formula	symmetry	case	theory	remark	conduction-band effective mass [m_0]	experiment
Sc2GaF9	P-3m1	-1.2% uniaxial strain along [0001]	LDA	doubtful	4.10	-
KGeO<sub>2</sub>H	Cmcm	-	mBJ	-	2.22	-
LuCuO<sub>3</sub> (lutetium copper oxide)	Pbcm	applied [010]–[001] shear of +0.75%	r2SCAN	doubtful	2.97	-
LiCd<sub>2</sub>GaTe<sub>4</sub> (lithium cadmium gallium telluride)	I-42m	keeping the LiCd<sub>2</sub>InTe<sub>4</sub> lattice	PBEsol	-	0.11	-
dibarium trisilicate (Ba<sub>2</sub>Si<sub>3</sub>O<sub>8</sub>)	P2<sub>1</sub>	-	r2SCAN	-	0.47	-
Sc<sub>2</sub>GeO<sub>5</sub>	C2/c	+2% [010] uniaxial strain, lateral dimensions fixed	SG4	-	0.81	-
Rb2MgCdF6	Fm-3m	+1% biaxial strain in the (001) plane	HLE16	-	0.82	-
Rb<sub>2</sub>SCl<sub>4</sub>Br<sub>2</sub>	I4/mmm	-	r2SCAN	-	0.50	-
Ca2HgC3N6	C2/m	-	r2SCAN	-	1.33	-
carbon dioxide (CO<sub>2</sub>)	P4<sub>2</sub>/mnm	-	r²SCAN+D4	-	0.71	-
La<sub>2</sub>S<sub>2</sub>Se	R-3m	-	rMS-RPBEl	doubtful	1.46	-
lead hafnate (PbHfO<sub>3</sub>)	Ima2	-	r2SCAN	-	0.42	-
Ca2Ta2O7	Fd-3m	-2% biaxial strain in the (001) plane	HSE06	-	0.67	-
chalcopyrite magnesium germanium arsenide	-	(100) plane strained biaxially by +1.2%	TASK	-	0.17	-
tetragonal tungsten bronze K<sub>3</sub>Li<sub>2</sub>Nb<sub>5</sub>O<sub>15</sub>	P4/mbm	(110) plane strained biaxially by +3%	r2SCAN	-	0.55	-
PbHfS<sub>3</sub> (lead hafnium sulfide)	R3c	(0001) in-plane biaxial strain of -2.4%, no out-of-plane cell relaxation	PBEsol	-	0.34	-
Zn<sub>6</sub>Hg<sub>2</sub>S<sub>6</sub>TeSe	Imm2	(001) plane strained biaxially by -1.6%	r2SCAN	-	0.14	-
MgLi<sub>2</sub>SiS<sub>4</sub>	I-42m	-	HSE06	-	0.51	-
K<sub>2</sub>CdSnI<sub>6</sub> (potassium cadmium tin iodide)	R3	-	r2SCAN	-	0.36	-
PbH<sub>3</sub>Br	Cmc2<sub>1</sub>	-	r²SCAN-L	-	0.42	-
SrGeSb<sub>2</sub>O<sub>8</sub>	C2/m	-	PBEsol	-	0.35	-
In<sub>2</sub>ScB<sub>2</sub>N<sub>5</sub>	R3m	-	r2SCAN	-	0.26	-
ordered W<sub>0.25</sub>Mo<sub>0.75</sub>Se<sub>2</sub>	P-6m2	-	GFN1-xTB (tight binding)	doubtful: it relaxed to a cell whose proportions differ from the given one's by over 8%	0.98	-
Pb<sub>2</sub>CdBeS<sub>4</sub> (lead cadmium beryllium sulfide)	P3m1	keeping the Pb<sub>2</sub>CdBeSe<sub>4</sub> lattice	r²SCAN+rVV10	-	0.98	-
C2H8ClN5O	P-1	-3% uniaxial strain along [001]	LDA	doubtful	6.07	-
Hg<sub>2</sub>Zn<sub>5</sub>S<sub>7</sub> (mercury zinc sulfide)	I-4m2	(001) plane strained biaxially by -3%	HSE06	-	0.21	-
SrHfGe<sub>2</sub>O<sub>6</sub>	F-43m	-	LDA	doubtful	0.36	-
MgTiSi2O7	C2	-	PBEsol	doubtful	4.71	-
hexagonal tungsten(VI) oxide	P6/mmm	-	PBEsol	-	0.25	WO3 (P21/c): electron mass 0.9 m_e (298 K, approximate value)
nitrogen dioxide (NO<sub>2</sub>)	P-1	pressure: 4.5 GPa	rVV10	doubtful	1.82	-
C6H12N3OP	R3m	at 4 GPa	HSE12s	-	0.89	-
sodium selenate (Na<sub>2</sub>SeO<sub>4</sub>)	Cmcm	+1.5% [010] uniaxial strain, lateral dimensions fixed	LDA	-	0.52	-